Within ωB97X-D3(BJ), gaseous VO(OH)3⁻ (doublet, anion of: trihydroxooxovanadium) is found to have a minimum Hirshfeld spin population on an OH ligand of 0.01 and a maximum Hirshfeld spin population on a single hydroxo ligand of 0.04.
Within ωB97X-D3(BJ), gaseous Ti(NMe2)(OH)3⁻ (doublet, anion of: (dimethylamido)trihydroxotitanium) is found to have a minimum Hirshfeld spin population on an OH ligand of 0.01 and a maximum Hirshfeld spin population on a single hydroxo ligand of 0.04.